Computed values

Calculations on BaSrSbBr (space group R3m) with rev-vdW-DF2 yield an elastic constant C33 of 29.10 GPa, an elastic constant C44 of 15.58 GPa, a Poisson's ratio (Hill average) of 0.257, a longitudinal speed of sound in a polycrystal of 3.071 km/s, a transverse speed of sound in a polycrystal of 1.755 km/s and an elastic Debye temperature of 169.7 K. Calculations on LiAg2TaSe4 (space group I-4) with HSE06 hybrid DFT yield a calculated band gap of 2.00 eV. Calculations on Sn2Ta2SSe7 (space group P3m1) (+0.8% biaxial strain in the (0001) plane) with rev-vdW-DF2 yield a volume of 24.0 Å³ per atom. Calculations on Rb2MgCdF6 (space group Fm-3m) (-2% biaxial strain in the (001) plane) with HSE06 hybrid DFT yield a volume of 15.0 Å³ per atom. With PBE+U, we obtain for Tl3VF7 (space group Cm) a lattice constant a of 8.814 Å, a lattice constant b of 8.420 Å, a lattice constant c of 7.087 Å and a β of the conventional cell of 120.8 °. With HSE06 hybrid DFT, we obtain for Cs3RhF6 (space group C2/m) (+1% uniaxial strain along [010]) a calculated band gap of 4.67 eV. Calculations on Sr2Ir2Al7Cd (space group P2/m) with DFT (PBEsol) yield a bulk modulus of 73 GPa. Calculations on Co3N (space group P6322) (-1% biaxial strain in the (11-20) plane) with r2SCAN meta-GGA (remark: doubtful) yield an energy relative to the unstrained cell of 2.235 meV/atom and a mean in-plane stress, positive in tension of -3.777 GPa.